Computed values

crystal & case & functional & remark & result \\
\hline
ZrCl4 on an a-SiO2 slab with a surface density of 4.1 F per nm² & 0.69 intact molecules per nm² & ωB97M-V//r2SCAN+rVV10 & not checked against measurements; one small patch, and a learned potential made the glass; the surface is metastable, as it has a lower form & adsorption energy E_ads (negative = exothermic) -0.68 eV \\
the second intermediate in the aqueous cleavage of the Si-N bond of Si(NH2)2(OH)-NHSiH3 (a cluster model of silicon nitride) by water (helped by H2PO4⁻) & 3 further explicit waters, etchant at 1 mol/L, associative path; at this point: adduct & B3LYP-D4/C-PCM & - & Si–N distance to the leaving group 1.726 Å \\